Simulation summary

Within GGA-PBEsol, N substituting for C (site 5 of 6) in Ta2TiSi3C6 in P3m1 (1 in 18) is found to have an average DOS within approximately ±0.4 eV of the Fermi level of 0.317 states/eV per atom.
Within TM, a substitutional Hf impurity at the Sc site (HfSc) in Ga2Pt2ScCa in P-3m1 (substituted fraction x = 1/6) is found to have an average DOS within approximately ±0.4 eV of the Fermi level of 0.579 states/eV per atom.
A substitutional Sc impurity at the Ti site (ScTi) in Pt7Ti in C2/m (substituted fraction x = 1/4) was studied in mBEEF, where its average DOS within approximately ±0.4 eV of the Fermi level equals 0.802 states/eV per atom.
Within r²SCAN, a neutral Cu vacancy (VCu) in CuRhZrSi2 in I-4m2 (25-atom supercell) is found to have an average DOS within approximately ±0.4 eV of the Fermi level of 0.461 states/eV per atom.
A substitutional Ge impurity at the Si site (GeSi) (site 2 of 2) in BaSi2 in C2/m (substituted fraction x = 1/16) was studied in optB88-vdW (remark: doubtful: the average over energy may be far from the value at the Fermi level itself, and can even change the other way), where its average DOS within approximately ±0.4 eV of the Fermi level equals 0.392 states/eV per atom.
Fe11Si5 in Pm-3m was studied in HSEsol, where its average DOS within approximately ±0.4 eV of the Fermi level equals 0.441 states/eV per atom, its spin polarization near E_F equals -42.50 % and its maximum spin magnetic moment on a single atom equals 2.947 μB.
A substitutional Te impurity at the Se site (TeSe) in ordered In0.5Al0.5Se in I4/mcm (substituted fraction x = 1/16) was studied in r²SCAN, where its average DOS within approximately ±0.4 eV of the Fermi level equals 0.115 states/eV per atom.
Within r2SCAN+D3(BJ)+SOC, a substitutional Pd impurity at the Rh site (PdRh) (site 3 of 3) in ordered W0.2Mo0.8Rh in P4/mmm (10% Pd-doped) is found to have an average DOS within approximately ±0.4 eV of the Fermi level of 0.609 states/eV per atom.
A neutral Cu vacancy (VCu) in GaCuTa4 in I422 (24-atom supercell) was studied in HSE, where its average DOS within approximately ±0.4 eV of the Fermi level equals 0.568 states/eV per atom.
Within r2SCAN+D3(BJ), a neutral S-on-Se antisite (site 1 of 4) in NbWS2Se2 in Cm (24-atom cell) is found to have an average DOS within approximately ±0.4 eV of the Fermi level of 0.400 states/eV per atom.
Sc substituting for Ti in TiPtCu4 in F-43m (1 in 4) was studied in HSE, where its average DOS within approximately ±0.4 eV of the Fermi level equals 0.364 states/eV per atom.
Within BEEF-vdW, Ni substituting for Ag (8-fold site) in Mg5Ag4Cu in P4/mmm (1 in 16) is found to have an average DOS within approximately ±0.4 eV of the Fermi level of 0.295 states/eV per atom.